DFT results

## monoclinic YWN$_3$ (space group No. 12)
HSE12s results
calculated electronic band gap: 1.34 eV

## monoclinic ordered Sc$_{0.5}$Ga$_{0.5}$N (space group No. 12)
BEEF-vdW results
calculated electronic band gap: 1.26 eV

## rhombohedral Hf$_2$VS$_6$ (space group No. 148)
PBEsol+DMFT results
calculated electronic band gap: 0.00 eV

## orthorhombic La$_2$NiGaSi$_2$ (010) surface (space group No. 44), 6.3 Å thick film
PBEsol results
calculated electronic band gap: 0.00 eV

## orthorhombic Au$_2$In (100) surface (space group No. 36), 4.4 Å thick film
r²SCAN results
calculated electronic band gap: 0.00 eV

## cubic AgAuPdSn (110) surface (space group No. 216), 13.8 Å thick film
HISS results
calculated electronic band gap: 0.00 eV

## LaPtPdIn (space group P63mc), (10-10) surface, 4.0 Å film
r²SCAN results
calculated electronic band gap: 0.00 eV

## hexagonal TaCo$_3$ (0001) surface (space group No. 194), 8.2 Å thick film
PBEsol+DMFT results
calculated electronic band gap: 0.00 eV

## In3Al2As4Sb (space group Imm2), (010) surface, 4.3 Å film
r²SCAN results
calculated electronic band gap: 1.43 eV

## monoclinic K$_2$PbGe$_2$Se$_4$ (space group No. 12)
r²SCAN results
calculated electronic band gap: 0.99 eV

## CaRhSi (space group P4/nmm)
rev-vdW-DF2 results
calculated electronic band gap: 0.00 eV

## SrSbO2Cl (space group P21/m), (110) surface, 10.5 Å film
HSE06 results
calculated electronic band gap: 4.28 eV